DFT results

Formula	Space group	Method	Remark	Formation energy referenced to the R3 phases of YInGa2O6 and YInAl2O6 [meV per atom]
YInAlGaO6	R3	PBE+D2	doubtful: it includes the strain energy of another functional's geometry	-5.503